Calculated properties

| Compound | Symmetry | Case | Method | Remark | Result |
|---|---|---|---|---|---|
| monoclinic HfO2 | - | (Lu_Hf + F_O) complex, minimum-energy configuration at every charge state | DD-r2SCAN | not checked against measurements | relaxation volume (charge -1, Fermi level at the valence band top) 8.6 Å³; relaxation volume (charge -1, Fermi level at the conduction band bottom) 7.4 Å³ |
| beta-Si3N4 | - | (Hf_Si + Hf_Si) complex, minimum-energy configuration at every charge state | DD-r2SCAN | not checked against measurements | relaxation volume (charge -2, Fermi level at the valence band top) 24.1 Å³; relaxation volume (charge -2, Fermi level at the conduction band bottom) 19.6 Å³; slope of the formation energy with tensile biaxial strain in the (001) plane (charge -2, Fermi level at the valence band top) -483 meV/%; slope of the formation energy with tensile strain under uniaxial stress along [100] (charge -2, Fermi level at the valence band top, minimum over orientations) -204 meV/%; slope of the formation energy with tensile strain under uniaxial stress along [100] (charge -2, Fermi level at the valence band top, maximum over orientations) -43 meV/% |
| 4H-SiC | - | (H_i + Mg_Si) complex, minimum-energy configuration at every charge state | r²SCAN | not checked against measurements | relaxation volume (charge 0) 9.9 Å³; slope of the formation energy with tensile biaxial strain in the (001) plane (charge 0) -261 meV/%; slope of the formation energy with tensile strain under uniaxial stress along [100] (charge 0, minimum over orientations) -135 meV/%; slope of the formation energy with tensile strain under uniaxial stress along [100] (charge 0, maximum over orientations) -81 meV/% |
| diamond (C) | - | (Be_C + Be_C) complex, minimum-energy configuration at every charge state | DD-r2SCAN | - | relaxation volume (charge -2, Fermi level at the valence band top) 7.6 Å³; relaxation volume (charge -2, Fermi level at the conduction band bottom) 5.9 Å³; slope of the formation energy with tensile biaxial strain in the (001) plane (charge -2, Fermi level at the valence band top) -399 meV/%; slope of the formation energy with tensile strain under uniaxial stress along [110] (charge -2, Fermi level at the valence band top, minimum over orientations) -283 meV/%; slope of the formation energy with tensile strain under uniaxial stress along [110] (charge -2, Fermi level at the valence band top, maximum over orientations) -112 meV/% |
| wurtzite AlN | #186 | (Zn_Al + Hf_Al) complex, minimum-energy configuration at every charge state | HSE06 | not checked against measurements | relaxation volume (charge 0) 11.5 Å³; slope of the formation energy with tensile biaxial strain in the (001) plane (charge 0) -281 meV/%; slope of the formation energy with tensile strain under uniaxial stress along [100] (charge 0, minimum over orientations) -101 meV/%; slope of the formation energy with tensile strain under uniaxial stress along [100] (charge 0, maximum over orientations) -97 meV/% |
| wurtzite BeO | #186 | (F_O + F_O) complex, minimum-energy configuration at every charge state | DD-r2SCAN | not checked against measurements | relaxation volume (charge 0) 8.4 Å³; slope of the formation energy with tensile biaxial strain in the (001) plane (charge 0) -319 meV/%; slope of the formation energy with tensile strain under uniaxial stress along [100] (charge 0, minimum over orientations) -158 meV/%; slope of the formation energy with tensile strain under uniaxial stress along [100] (charge 0, maximum over orientations) -95 meV/% |
| alpha-quartz SiO2 | - | (C_Si + C_O) complex, minimum-energy configuration at every charge state | HSE06 | depends on the cell's size; not checked against measurements | relaxation volume (charge 0) -15.2 Å³; slope of the formation energy with tensile biaxial strain in the (001) plane (charge 0) 141 meV/%; slope of the formation energy with tensile strain under uniaxial stress along [100] (charge 0, minimum over orientations) 25 meV/%; slope of the formation energy with tensile strain under uniaxial stress along [100] (charge 0, maximum over orientations) 123 meV/% |
| rutile SnO2 | P42/mnm | Ca on Sn's site, in its lowest form at each charge | HSE06 | not checked against measurements | relaxation volume (charge -1, Fermi level at the valence band top) 12.5 Å³; relaxation volume (charge -1, Fermi level at the conduction band bottom) 3.7 Å³ |
| B1 MgO | - | (V_Mg + Sc_Mg) complex, minimum-energy configuration at every charge state | DD-r2SCAN | not checked against measurements | relaxation volume (charge +1, Fermi level at the valence band top) 6.3 Å³; relaxation volume (charge +1, Fermi level at the conduction band bottom) 16.7 Å³ |
| WSi2 | I4/mmm | F trapped at a vacancy of Si, F next to 1 W and 4 Si | r²SCAN | rough, from a coarse k-mesh | relaxation volume 1.7 Å³ |
| zinc-blende GaAs | F-43m | Sn on Ga's site next to Zn on Ga's site, in its lowest form at each charge | r²SCAN | - | relaxation volume (charge 0) 10.2 Å³; slope of the formation energy with tensile biaxial strain in the (001) plane (charge 0, minimum over orientations) -54 meV/%; slope of the formation energy with tensile biaxial strain in the (001) plane (charge 0, maximum over orientations) -52 meV/%; slope of the formation energy with tensile strain under uniaxial stress along [110] (charge 0, minimum over orientations) -27 meV/%; slope of the formation energy with tensile strain under uniaxial stress along [110] (charge 0, maximum over orientations) -26 meV/% |
| C-type Y2O3 | - | (O_i + Si_Y) complex, minimum-energy configuration at every charge state | HSE06 | the pair may not be bound; not checked against measurements | relaxation volume (charge -3, Fermi level at the valence band top) 10.8 Å³; relaxation volume (charge -3, Fermi level at the conduction band bottom) -3.2 Å³; slope of the formation energy with tensile biaxial strain in the (001) plane (charge -3, Fermi level at the valence band top, minimum over orientations) -169 meV/%; slope of the formation energy with tensile biaxial strain in the (001) plane (charge -3, Fermi level at the valence band top, maximum over orientations) -62 meV/%; slope of the formation energy with tensile strain under uniaxial stress along [110] (charge -3, Fermi level at the valence band top, minimum over orientations) -119 meV/%; slope of the formation energy with tensile strain under uniaxial stress along [110] (charge -3, Fermi level at the valence band top, maximum over orientations) 27 meV/% |
| zinc-blende GaP | #216 | vanadium at the Ga position, minimum-energy configuration at every charge state | HSE06 | not checked against measurements | relaxation volume (charge -1, Fermi level at the valence band top) 3.7 Å³; relaxation volume (charge -1, Fermi level at the conduction band bottom) 7.0 Å³; slope of the formation energy with tensile biaxial strain in the (001) plane (charge -1, Fermi level at the valence band top) -23 meV/%; slope of the formation energy with tensile strain under uniaxial stress along [110] (charge -1, Fermi level at the valence band top, minimum over orientations) -24 meV/%; slope of the formation energy with tensile strain under uniaxial stress along [110] (charge -1, Fermi level at the valence band top, maximum over orientations) 1 meV/% |
| HfZrO4 | Pc | Mg on Hf's site next to Y on Zr's site, an ordered alloy, in its lowest form at each charge | HSE06 | the pair may not be bound; not checked against measurements | relaxation volume (charge -3, Fermi level at the valence band top) 9.8 Å³; relaxation volume (charge -3, Fermi level at the conduction band bottom) 4.6 Å³; slope of the formation energy with tensile biaxial strain in the (001) plane (charge -3, Fermi level at the valence band top) -151 meV/%; slope of the formation energy with tensile strain under uniaxial stress along [100] (charge -3, Fermi level at the valence band top) 20 meV/% |
| cubic Sc2O3 | #206 | (Zr_Sc + N_O) complex, minimum-energy configuration at every charge state | r²SCAN | not checked against measurements | relaxation volume (charge +1, Fermi level at the valence band top) 4.3 Å³; relaxation volume (charge +1, Fermi level at the conduction band bottom) 5.6 Å³ |
| Ag | #225 | Cl_i migration, rate-limiting transition state for 3D diffusion, Cl adjacent to 4 Ag | r²SCAN | rough, from a coarse k-mesh | relaxation volume 34.2 Å³ |